Computed values

[r2SCAN+rVV10] Ag3Cr(NH3)6(CN)6·2H2O (P-1): mh at 18° to the (100) plane normal = 4.6 m₀, effective hole mass along a direction 18 degrees from the crystallographic b axis = 14 m₀, valence-band hole effective mass at an angle of 2° to c = 42 m₀
[DFT-r2SCAN] Ba4Sn5Ge2 (P2/m): Ge-site Vzz = -6.64 ×10²¹ V/m², germanium electric field gradient (EFG) asymmetry parameter = 0.07, Ge quadrupolar coupling constant CQ (absolute value) = 31.5 MHz, position of the highest-frequency peak in the germanium NQR spectrum = 5.24 MHz